First-principles data

We ran r2SCAN+rVV10 on Cs2Li2BeAl2As4 in No. 72 and found that its incompressibility is 33 GPa.

We ran r2SCAN meta-GGA on Hf2N in Pnnm and found that its incompressibility is 200 GPa.

When CaAl2S4 in No. 97 is calculated with r2SCAN meta-GGA, the incompressibility is 44 GPa.

We ran r2SCAN meta-GGA on chalcopyrite BeCN2 and found that its incompressibility is 332 GPa.

We ran r2SCAN meta-GGA on Ta11TcGe24 in Pmmm and found that its incompressibility is 164 GPa.

We ran r2SCAN meta-GGA on Hg2ReO5 in No. 14 and found that its incompressibility is 16 GPa.

We ran r2SCAN meta-GGA on Rb9ScRh8Sn12O42 in No. 2 and found that its incompressibility is 65 GPa.

We ran DFT (PBEsol) on SrCoSi in No. 129 and found that its incompressibility is 41 GPa.

When TaIrGe in F-43m is calculated with r2SCAN meta-GGA, the incompressibility is 219 GPa.

When Mg2S2Cl3 in No. 2 is calculated with r2SCAN meta-GGA, the incompressibility is 19 GPa.

We ran r2SCAN+rVV10 on Cs2AgLaCl6 in No. 225 and found that its incompressibility is 29 GPa.

We ran r2SCAN meta-GGA on Nb2Co3Ge in No. 194 and found that its incompressibility is 197 GPa.